Calculations on SrBe(OH)4 (Cc) with r²SCAN+rVV10 yield a calculated band gap of 5.28 eV.
With r²SCANh, we obtain for CuAsS2 (I-42d) a calculated band gap of 0.85 eV.
With r²SCAN+rVV10, we obtain for ZnBeGe2N4 (P-42m) a calculated band gap of 2.61 eV.
With DFT-r2SCAN, we obtain for Pd2ZnAs (Cmcm) a calculated band gap of 0.00 eV.
With DFT-HSE06, we obtain for LiPbF3 (P4mm) a calculated band gap of 5.19 eV.
With DD-r²SCANH, we obtain for antifluorite K2O a calculated band gap of 4.74 eV.
Calculations on LiMnF4 (I41md) with DFT-HSE06 yield a calculated band gap of 3.90 eV.
With DFT-r2SCAN, we obtain for NaSrFe2O6 (P4/mmm) a calculated band gap of 0.00 eV.
Calculations on Hg2ZnWO6 (R-3) with DFT-HSE06 yield a calculated band gap of 2.78 eV.
Calculations on BaCO3 (R3m) with DD-r²SCANH with spin-orbit coupling yield a calculated band gap of 8.57 eV.
Calculations on TaNSe (Pmmn) with DFT-HSE06 yield a calculated band gap of 0.67 eV.
With DFT-HSE06, we obtain for K3Sr2Bi3Se8 (R-3m) a calculated band gap of 2.05 eV.